Calculated properties

1. MgSnCSe in R3m, -0.8% strain applied along the [11-20] axis: MACE-MPA-0 (machine-learned potential) cell volume per atom 21.9 Å^3/atom
2. FeB-type titanium monosilicide, uniaxially strained by +3% along [001], zero transverse strain: r2SCAN (remark: without LO-TO splitting) ω_max(Γ) 448 cm⁻¹
3. MnVO₃ in R3c: PBEsol magnetization M 0.00 μB/atom
4. BaSrSn₂S₆ in P-6m2: MACE-MPA-0 (machine-learned potential) cell volume per atom 26.1 Å^3/atom
5. CsSbP2O8 in P-3: PBEsol conduction-band effective mass 1.04 m₀
6. Si4Ge3C in P-43m, -1.5% uniaxial strain along [111], other dimensions held: MS2 calculated Eg 0.00 eV
7. AlB₅N₆ in Amm2: rev-vdW-DF2 cell volume per atom 9.9 Å^3/atom
8. GeSi2N4 in Imma: optB86b-vdW calculated Eg 1.86 eV